Formula & Space group & Functional & Theoretical band-gap energy [eV] \\
\hline
Li2ThSnS4 & P2/m, No. 10 & HSE06 & 1.55 \\
La3AmZr4O14 & R-3m, No. 166 & HSE06 & 3.48 \\
Mg17PdGa11 & Cm, No. 8 & r²SCAN & 0.00 \\
Y2C2Se & C2/c, No. 15 & r²SCAN & 0.00 \\